Computed values

SiSn in P63mc, No. 186, +0.75% biaxial strain parallel to (0001) / DFT (r2SCAN) / perpendicular strain ε_⊥ along the (0001) normal: -0.246 %
InNaSe2 in R-3m, No. 166, -2.4% biaxial strain parallel to (0001) / DFT (PBEsol) / perpendicular strain ε_⊥ along the (0001) normal: 1.743 %
AlGaInN3 in P3m1, No. 156, -2.4% biaxial strain parallel to (0001) / DFT (PBEsol) / perpendicular strain ε_⊥ along the (0001) normal: 1.192 %
Mg2Sb2Sr in P-3m1, No. 164, +2% biaxial strain parallel to (0001) / DFT (PBEsol) / perpendicular strain ε_⊥ along the (0001) normal: -1.332 %
Al2PSb in P3m1, -1.5% biaxial strain in the (0001) plane / DFT (PBEsol) / perpendicular strain ε_⊥ along the (0001) normal: 0.760 %
AlGaN2 in R3m, No. 160, -0.8% biaxial strain parallel to (0001) / DFT (PBEsol) / perpendicular strain ε_⊥ along the (0001) normal: 0.334 %
α-GeTe in R3m, No. 160, -0.8% biaxial strain parallel to (0001) / DFT (r2SCAN) / perpendicular strain ε_⊥ along the (0001) normal: 0.978 %
GaIn2N3 in P-3m1, No. 164, +1% biaxial strain parallel to (0001) / DFT (PBEsol) / perpendicular strain ε_⊥ along the (0001) normal: -0.497 %
Cu2Al3 in P-3m1, +1% biaxial strain in the (0001) plane / DFT (PBEsol) / perpendicular strain ε_⊥ along the (0001) normal: -0.372 %
AlInO3 in R3m, No. 160, -1.2% biaxial strain parallel to (0001) / DFT (PBEsol) / perpendicular strain ε_⊥ along the (0001) normal: 0.973 %
alpha-Hf, -2% biaxial strain parallel to (0001) / DFT (PBEsol) / perpendicular strain ε_⊥ along the (0001) normal: 1.431 %
BaMg2Sb2 in P-3m1, No. 164, -1.6% biaxial strain parallel to (0001) / DFT (PBEsol) / perpendicular strain ε_⊥ along the (0001) normal: 1.075 %
calcite CaCO3 in R-3c, +0.8% biaxial strain in the (0001) plane / DFT (PBEsol) / perpendicular strain ε_⊥ along the (0001) normal: -1.106 %
3R-AgInO2, -0.5% biaxial strain parallel to (0001) / DFT (PBEsol) / perpendicular strain ε_⊥ along the (0001) normal: 0.281 %
Al2AsGaP2 in P3m1, No. 156, +2% biaxial strain parallel to (0001) / DFT (PBEsol) / perpendicular strain ε_⊥ along the (0001) normal: -1.000 %
AuGeSc in P63mc, No. 186, +0.5% biaxial strain parallel to (0001) / DFT (PBEsol) / perpendicular strain ε_⊥ along the (0001) normal: -0.373 %